Calculated properties

At the LAK level, SrSbPO6 (P312) shows a cell volume per atom of 12.8 Å3/atom.